First-principles data

Crystal  Space group  System  Method  Remark  Result  experimental value
trigonal Sr$_{3}$ZrTi$_{2}$O$_{9}$  #164  -  mBJ  -  calculated smallest direct gap 3.482 eV  -
cubic GeTe  Fm-3m  -  HSE  doubtful: the step to a band edge, which was taken from another method's bands, may not hold here  calculated band gap 0.34 eV  GeTe (amorphous): optical gap = 0.5 eV (300 K, photon energy where absorption coefficient is 100 cm-1, optical absorption)
ScBN2  R3m  -  GW (G₀W₀@PBE)  -  calculated smallest direct gap 3.648 eV  -
TaSnS$_{3}$Se  -  sheet, isotropic in-plane strain of +4%  PW91  doubtful  work function 5.68 eV  -
CdSnO2  P4mm  -  rev-vdW-DF2  -  density 6.277 g/cm³; mean distance to the nearest neighbour 2.223 Å; lattice constant a 3.972 Å; lattice constant c 4.411 Å; mean distance from the O site to its 4 nearest neighbours 2.227 Å  -
RhCo  P-6m2  -  MS2  doubtful: it includes the strain energy of another functional's geometry  energy of formation 0.06 eV/atom  -
tetragonal hafnium zirconate  #125  lattice parameters set to HfTiO$_{4}$ values  r²SCAN  -  calculated smallest direct gap 4.238 eV  -
cubic KLaTi$_{2}$O$_{6}$  #225  -  GGA-PBEsol  without LO-TO splitting  top optical phonon 836 cm-1  -
4H-SnS2  P63mc  -  PET-OMat-S (machine-learned potential)  doubtful: it includes the strain energy of another functional's geometry  energy of formation -0.37 eV/atom  SnS2 (P-3m1): formation enthalpy = -153.6 kJ/mol (298 K)
tetragonal TaRu  -  -  PET-OMat-S (machine-learned potential)  without LO-TO splitting  top optical phonon 146 cm-1  -
orthorhombic FeNiB  #69  -3% (010) biaxial strain  GGA-PBE  -  longest distance from Ni to its first shell of neighbours 2.697 Å; strain normal to the (010) plane 2.441 %  -
GeAsSe  -  sheet  HSE06@PBE  -  calculated smallest direct gap 2.719 eV  -